First-principles data

formula  symmetry  system  theory  remark  net spin moment [μ_B/atom]
NiFe$_{5}$  Cmmm, orthorhombic  -  PBE  -  2.29
Al$_{8}$Fe$_{4}$Gd  I4/mmm, tetragonal  -2.4% biaxial strain parallel to (001)  PBE+U  -  0.93
MnPtMgO$_{4}$  Imma, orthorhombic  ferromagnetic configuration  PBE+U  -  0.43
NiMn$_{2}$La$_{2}$  Cmce, orthorhombic  -  PBE  -  1.06
NiBSi9C9  P3m1  -  PBE  -  0.02
In$_{2}$Mn$_{3}$Re$_{3}$C$_{2}$  P-4m2, tetragonal  -  PBE  not the ground state  0.65
FeRb$_{4}$SbCl$_{12}$  P4/mmm, tetragonal  -  PBE  -  0.28
TaRuAlCo  Pmmm  -  LDA  -  0.08